Computed values

crystal; system; method; remark; ⁷¹Ga C_Q [MHz]; asymmetry ηQ of the quadrupole coupling tensor
melt-quenched amorphous InGaZnO₄ (quench rate 270 K/ps); "Ga atom (neighbours O at 1.86, 1.91, 1.96 and 2.01 Å; H at 1.71 Å; nearest metal Ga at 3.01 Å; 1.71 Å from the defect) at an O vacancy holding one H (charge +1; as H on metal; the missing O was bonded to 2 In and 2 Ga; nearest metals Ga at 1.8 Å, In at 2.1 Å, Ga at 2.3 Å, In at 2.5 Å and In at 3.6 Å)"; LAK on r²SCAN geometries; "such values missed their lab check; a learned potential made the glass"; 14.8; 0.76